| formula | space group | method | ΔHf [eV/atom] |
|---|---|---|---|
| CdPbSe2 | P4/mmm, No. 123 | MS2 | -0.44 |